At the DFT-r2SCAN level, La on Si's site near the interface of SiO2 on the polar faces of 4H-SiC (0.9 Å into the 4H-SiC from interface 2, the C face, (000-1), of 4H-SiC against SiO2, at a site bonded to 4 C) (remark: one site in one model; includes a wider rearrangement of the stack; not converged with the cell's size; its depth differs with its charge) shows a transition level above valence band of 4H-SiC (-1/-3) of 1.66 eV.